When Cl in place of an interfacial Al atom in the RuAl(110)/Ti(0001) coincidence cell (one impurity atom per 1.26 nm², near-coincidence match of 10:18 surface cells, in-plane rotation 5.3°, misfit accommodated by straining the titanium -2.2% and -4.2%) is calculated with DFT-r2SCAN (remark: not checked against measurements; an idealized interface, with no sites tried inside the Ti; the conductor would break within itself first), the free-surface segregation energy from a substitutional site in bulk RuAl (negative if bound) (solute on the Ti fracture surface) is -4.91 eV.